Calculations on a Hf atom (bonded to 5 O at 2.02 to 2.46 Å and 1 Hf at 3.43 Å; 1.7 Å from the defect's centre; 4.4 Å into the amorphous HfO2 from the interface) at an O vacancy (charge 0; 3.1 Å into the amorphous HfO2 from the interface) in a stack of a-HfO<sub>2</sub>-coated a-Al<sub>2</sub>O<sub>3</sub> with PBEsol ΔSCF on HSE06 geometries (remark: atoms' shifts narrowly missed their lab check; one small model of the interface; the frozen core made Hf's shifts 21% too large in test molecules) yield a Hf 4f core-level shift with respect to the mean binding energy in the interior of a-HfO<sub>2</sub> without the defect of -0.31 eV, an initial-state contribution to the Hf 4f core-level shift relative to the mean line position inside defect-free amorphous HfO<sub>2</sub> of 0.12 eV and a final-state contribution to the Hf 4f core-level shift relative to the mean line inside defect-free amorphous HfO<sub>2</sub> of -0.43 eV.

With HSE, we obtain for V<sub>2</sub>H [I4<sub>1</sub>/amd] (DFT-r2SCAN optimised crystal structure) an average carrier speed at the Fermi level of 4.96 ×10⁵ m/s.

Calculations on the reaction O-H* + TiBr4 → O-TiBr3* + HBr on amorphous SiO<sub>2</sub> surface with an OH density of 4.1 nm⁻² (lateral cell area 1.45 nm², under 10 Pa of gas) with transition-state theory on ωB97M-V//r2SCAN+rVV10 (remark: r2SCAN+rVV10 missed its lab check on sticking probabilities; a higher saddle may lie on the way; a lower path may exist; one patch of a glass that a learned potential made; the adsorbed and transition states count from slightly different forms of the surface; the slab has a lower form) yield a log10(r<sub>net</sub> / s⁻¹) per site at 150 °C, competing reactions neglected of 1.2, a log10(r<sub>net</sub> / s⁻¹) per site at 250 °C, competing reactions neglected of 0.8, a log10(r<sub>net</sub> / s⁻¹) per site at 350 °C, competing reactions neglected of 0.5 and a log10(r<sub>net</sub> / s⁻¹) per site at 450 °C, competing reactions neglected of 0.3.

Calculations on the reactant complex of the gas-phase protolysis Ir(MeCp)(chd) + HCOOH → Ir(HCOO)(chd) + MeCpH (singlet; MeCpH: 1-methylcyclopentadiene, chd: 1,3-cyclohexadiene) with PW6B95-D3(BJ)//ωB97X-D3(BJ) (remark: not checked against measurements) yield an enthalpy relative to the separated reactants at 298 K of -28.6 kJ mol⁻¹.

Calculations on the silylation channel of the gas-phase SiHCl<sub>3</sub> + SiH<sub>2</sub>Cl<sub>2</sub> reaction leading to SiHCl<sub>2</sub>SiHCl<sub>2</sub> + HCl with r2SCAN-D4//ωB97X-D3(BJ) (remark: not checked against measurements) yield a molar reaction enthalpy Δ<sub>r</sub>H at T = 298 K of 99.1 kJ mol⁻¹.

With optB88-vdW//r2SCAN+rVV10, we obtain for MoO2Cl2 adsorbed on a full inhibitor layer of (dimethylamino)trimethylsilane (bound by SiMe3(NMe2) + H* → SiC3H9* + C2H7N; 3.4 per nm²), less one molecule per cell, on amorphous InGaZnO<sub>4</sub> surface with an OH density of 6.9 nm⁻² (cell footprint 1.16 nm²) (remark: not checked against measurements; one patch of a glass that a learned potential made; the slab has a lower form) a molecular E<sub>ads</sub>, negative for exothermic adsorption of -1.37 eV.

Calculations on an O atom (bonded to 1 Ga at 1.97 Å and 2 Hf at 2.05 to 2.08 Å; 0.6 Å into the amorphous HfO2 from the interface) in a stack of HfO<sub>2</sub> on (110) GaAs with PBEsol ΔSCF on HSE06 geometries (remark: atoms' shifts narrowly missed their lab check; one small model of the interface) yield an E<sub>B</sub> − ⟨E<sub>B</sub>⟩ for O 1s (average taken inside the amorphous HfO<sub>2</sub>) of -0.18 eV, an initial-state O 1s CLS (vs. a-HfO<sub>2</sub> interior average) of 0.11 eV and a final-state part of the O 1s CLS (vs. a-HfO<sub>2</sub> interior mean) of -0.29 eV.

Calculations on the vapor-phase oxidative addition (OA) step Pt(CH<sub>3</sub>)<sub>2</sub>(CO)<sub>2</sub> + NH<sub>3</sub> → PtH(CH<sub>3</sub>)<sub>2</sub>(NH<sub>2</sub>)(CO)<sub>2</sub> with ωB97X-D3(BJ) yield a Hirshfeld charge of Pt in the first reactant of 0.27 e, a length of the nitrogen–hydrogen bond that reacts in the second reactant of 1.01 Å, a MBO(N–H) for the reacting bond in the second reactant of 1.00 and a Hirshfeld partial charge on the N atom of the second reactant of -0.33 e.

With rev-vdW-DF2, we obtain for CuO(iPr-amd) adsorbed on Cu(111) (iPr-amd: N,N'-diisopropylacetamidinate) a d_Cu–O of the adsorbed species of 1.83 Å.

With r2SCAN+rVV10 on rescaled PBEsol geometries, we obtain for the (01-16) surface of Co [P63/mmc] (unreconstructed, vicinal to (0001)) (remark: not checked against measurements) an E<sub>surf</sub> of 2.87 J/m2. Experiment gives Co (Fm-3m) a mean surface energy of 2.282 J/m² (high temperature, near melting point).

Calculations on the gas-phase reaction Hf(iPr)4 → HfH(iPr)3 + propene with ωB97M-V//PBE0-D3(BJ) (remark: not checked against measurements) yield a ΔH(298 K) of reaction of 108.2 kJ mol⁻¹, a Δ<sub>r</sub>G (298 K, 1 bar) of 57 kJ mol⁻¹, a Δ<sub>r</sub>G (500 K, 1 bar) of 19 kJ mol⁻¹ and a Δ<sub>r</sub>G (700 K, 1 bar) of -18 kJ mol⁻¹.

With RPBE on rescaled r2SCAN geometries, we obtain for the bound Cl–vacancy pair, with the vacancy on the Ni site, in NiAl [Pm-3m] (remark: not checked against measurements; the small cell strains the interstitial, raising its energy) a log10 of the vacancy-to-host-atom ratio at which half of the chlorine is trapped at 100 °C of -39.8, a log10 of the vacancy-to-host-atom ratio at which half of the chlorine is trapped at 400 °C of -22.3 and a log10 of the vacancy-to-host-atom ratio at which half of the chlorine is trapped at 800 °C of -14.3.

With ωB97M-V/C-PCM//B3LYP-D4, we obtain for Ge–Si bond cleavage in GeH<sub>3</sub>-SiH<sub>3</sub> (a cluster model of SiGe) by OH⁻ in aqueous solution (with 3 extra water molecules treated explicitly, 1 mol L⁻¹ etchant, direct pathway involving no adduct) (remark: this method missed its lab check; the change with temperature is unreliable; ωB97M-V's barriers for Ge and SiGe are far above those from measured etch rates) a log10 of the reaction rate per bond in 1/s from the Eyring equation at 80 °C with 1 M etchant of -4.5.

With HSE, we obtain for a Sn-on-P substitution (Sn<sub>P</sub>) in GaP (defect charge of -1) an isotropic on-site force constant of Sn of 13.9 eV/Å².

With ωB97M-V//ωB97X-D3(BJ), we obtain for gaseous AsMe2 (name: dimethylarsenic) a cation relaxation energy (E<sub>relaxed</sub> − E<sub>neutral</sub> geometry) of -0.10 eV and an E(anion, optimized) − E(anion, neutral geometry) of -0.06 eV.

With r2SCAN+rVV10, we obtain for P21/c monoclinic ZrO<sub>2</sub> with cation-site La (3.12%) and anion-site F (1.56%) (fully relaxed, single Zr<sub>31</sub>LaO<sub>63</sub>F SQS) an ε<sub>r</sub>^S (static, mean) of 20.0, a lowest principal clamped static permittivity ε^S of 16.6, an intermediate principal value of the clamped static dielectric tensor of 20.8 and a maximum principal value of the clamped static dielectric tensor (constant strain) of 22.7.

Calculations on the open ledge with line direction [11-2] on the (111)-oriented surface of Ir [Fm-3m] (stepped (354) face without reconstruction, monolayer steps, 10.8 Å terrace width, 10-coordinate Ir atom counting bonds up to 3.25 Å) with GGA-PBEsol yield a displacement u<sub>⊥</sub> from the bulk lattice site (normal to the vicinal plane, positive outwards) of 0.04 Å, an average relative bond-length change Δd/d<sub>bulk</sub> of 0.0 % and a centre of the occupied d band (ε<sub>d</sub> − E<sub>F</sub>) of -3.31 eV.

Calculations on the gas-phase dissociation GaCl3(NMe3) → GaCl3 + NMe3 with PBE0-D3(BJ)//ωB97X-D3(BJ) (remark: not checked against measurements) yield a bond dissociation energy (BDE) at 0 K of 1.62 eV.

With CCSD(T)//ωB97X-D3(BJ), we obtain for the gas-phase dissociative ionization e⁻ + AsMe2(SMe) → AsMe(SMe)⁺ + CH3 + 2 e⁻ (remark: not checked against measurements) a thermodynamic threshold (T = 0 K) of 9.69 eV.

Calculations on the gas-phase ion-pair formation e⁻ + HMe-amd → CH3NHCNCH3⁺ + CH3⁻ + e⁻ (parent molecule: N,N'-dimethylacetamidine) with r2SCAN-D4//ωB97X-D3(BJ) (remark: not checked against measurements) yield a thermodynamic threshold (T = 0 K) of 9.43 eV.

Calculations on a vacancy on the O sublattice (V<sub>O</sub>) in zircon-type ZrSiO<sub>4</sub> (charge -1, spin 1/2, about Cs symmetry, nucleus: O with 1 Si at 1.61 Å and 2 Zr at 2.20 to 2.21 Å, 2.21 Å from the atom with the most spin, mean of 2 alike) with DD-PBE0 on HSE06 geometries (remark: the sign means little, as η is near 1) yield a ¹⁷O nuclear quadrupole coupling e²Qq/h of -2.82 MHz.

Calculations on the B–Cr pair (neutral atoms, isolated) (lowest-energy electronic solution found, classical scattering integral over the repulsive part of the pair potential, B impact on Cr at rest, energy as E<sub>lab</sub>) with scalar-relativistic r2SCAN (remark: not checked against measurements) yield a nuclear stopping cross section at 121 eV of 61.2 eV Å², a nuclear stopping cross section at 362 eV of 103 eV Å², a nuclear stopping cross section at 1208 eV of 147 eV Å² and a nuclear stopping cross section at 3624 eV of 174 eV Å².

Calculations on gaseous BH(OH2) (name: aquahydridoboron) with r2SCAN-D4//ωB97X-D3(BJ) (remark: not checked against measurements; more diffuse functions might bind the anion more) yield a VDE (anion optimizes to a loose complex of fragments) of 0.25 eV.

With harmonic transition-state theory on optB88-vdW//rev-vdW-DF2, we obtain for the surface reaction Al(CH<sub>3</sub>)<sub>3</sub>Br(ads) + TiBr<sub>3</sub>(ads) → Al(CH<sub>3</sub>)<sub>2</sub>Br(ads) + Ti(CH<sub>3</sub>)Br<sub>3</sub>(ads) on Al-terminated Al<sub>3</sub>Ti(110) (remark: the same calculation in rev-vdW-DF2 missed its lab check on barriers; the program warned about an electronic state; close to its periodic image, so may depend on the cell's size; the saddle is only one stage's, and another may be higher; DFT didn't follow the whole path) a 200 °C forward rate constant per site at unit coverages, log10(k/s⁻¹) of 10.0, a 300 °C forward rate constant per site at unit coverages, log10(k/s⁻¹) of 10.3 and a 400 °C forward rate constant per site at unit coverages, log10(k/s⁻¹) of 10.5.